{"formula": "GaAs", "case": "Te–Si complex (TeAs–SiAs), q = 0, point group Cs", "xc": "PBEsol at r2SCAN's lattice", "average distance between the defect Si and its 4 neighbouring Ga atoms in a supercell of 64 lattice sites sampled at a single k-point [Å]": 2.366}